Simulation summary

formula  functional  remark  ETS − E_sheet − E_gas for permeation [eV]  activation barrier Ea for the physisorbed species to penetrate the sheet [eV]
one H₂ on free-standing 1L h-BN with a ring hexavacancy (6 edge atoms, one H each)  rev-vdW-DF2 on r²SCAN+rVV10 geometries  r2SCAN+rVV10 missed its lab check on the few such cases measured; partly strain, at r2SCAN+rVV10's lattice constant  0.62  0.67